AgCdLiS₂Se₂Si (space group P1) by r²SCAN → median of the energy distribution of optical transitions 6.091 eV, energy of mixing ΔE_mix (reference states: AgLiCdSiS₄ and AgLiCdSiSe₄, both in space group I-4) 1.801 meV/atom
GeSeTe (space group I2₁2₁2₁) by GGA-PBEsol → median of the energy distribution of optical transitions 3.269 eV
AsO₈Sc₂V (space group I-4m2) by DFT-LDA → median of the energy distribution of optical transitions 6.814 eV
Na₂RaS₄Si (space group I-42m) by r²SCAN → median of the energy distribution of optical transitions 7.301 eV
Na₃PS₄ (sodium thiophosphate) (space group Pmn2₁) by r²SCAN → median of the energy distribution of optical transitions 7.829 eV
LaCuSO (space group R3m) by GW (G0W0@r2SCAN) → median of the energy distribution of optical transitions 6.976 eV
LiGaS2 (space group I-42d) by HSE → median of the energy distribution of optical transitions 7.933 eV
pyrochlore lutetium pyrogermanate (space group Fd-3m) by r²SCAN → median of the energy distribution of optical transitions 10.32 eV
GeOs₄Si₃ (space group R3) by evGW0@PBEsol → median of the energy distribution of optical transitions 3.783 eV
Ag₄B₄SSe₆Te (space group P1) by TPSS → median of the energy distribution of optical transitions 4.656 eV
Cu₄La₄OS₇ (space group R3m) by HSE → median of the energy distribution of optical transitions 6.049 eV
S₅SnSr₄ (space group I4/m) by HSE → median of the energy distribution of optical transitions 5.425 eV